First-principles data

Calculations on the band of the O-H stretch of weakly hydrogen-bonded OH bonded to Si (the lower in wavenumber of 2 such; one mode per cell) at the reacting site before the step O-HfBr3* + H → O-HfBr2* + HBr (earlier: HfBr4 binds at O-H and loses Br as HBr) on α-cristobalite SiO2(101) surface with 4.9 single silanol groups per nm² (cell area 1.6 nm²) with rev-vdW-DF2 yield a bond length averaged over the stretching bonds of 0.981 Å.

Calculations on the band of the O-H stretch of weakly hydrogen-bonded OH bonded to two Zn (one mode per cell) at the reacting site before the step O-H* + O-SiH3* → (O)2SiH2* + H2 (earlier: SiH3(NiPr2) binds at O-H and loses NiPr2 as HNiPr2) on amorphous InGaZnO4 with 6.9 OH per nm² (1.2 nm² cell) with r2SCAN+rVV10 (remark: one small patch, and a learned potential made the glass) yield a bond length averaged over the stretching bonds of 0.969 Å, an interatomic force constant along the bond axis, from the Cartesian Hessian of 46.9 eV/Å² and a hydrogen-to-oxygen distance in the hydrogen bond of 2.32 Å.